DFT results

When Bi1 Na1 Rh1 [I4/mmm, #139] is calculated with r2SCAN+rVV10, the elastic shear modulus is 18 GPa and the Young modulus is 48 GPa.
We ran r2SCAN meta-GGA on Ca3 Cd2 O6 Sr1 [C2/m, #12] and found that its elastic shear modulus is 63 GPa and its Young modulus is 161 GPa.
We ran r2SCAN meta-GGA on Al8 La3 O24 Y5 [Pm, #6] and found that its elastic shear modulus is 123 GPa and its Young modulus is 306 GPa.
When Ag1 Au1 O4 Sc2 [Pmmn, #59] is calculated with r2SCAN meta-GGA, the elastic shear modulus is 43 GPa and the Young modulus is 118 GPa.
When Be1 Ir2 Si1 [P2_1, #4] is calculated with r2SCAN meta-GGA, the elastic shear modulus is 102 GPa and the Young modulus is 269 GPa.
We ran r2SCAN meta-GGA on Bi2O3 (bismuth sesquioxide) [R3, #146] and found that its elastic shear modulus is 30 GPa and its Young modulus is 75 GPa. Measurements on Bi2O3 (β (tetragonal)) find a Young's modulus of 90 GPa (490 nm film on fused quartz, (021) oriented, nanoindentation).
We ran r2SCAN+rVV10 on As7 Hg7 Mo1 P6 [R3, #146] and found that its elastic shear modulus is 13 GPa and its Young modulus is 34 GPa.
When Hg2Sb2O7 (mercury pyroantimonate) [Fd-3m, #227] is calculated with r2SCAN meta-GGA, the elastic shear modulus is 81 GPa and the Young modulus is 211 GPa.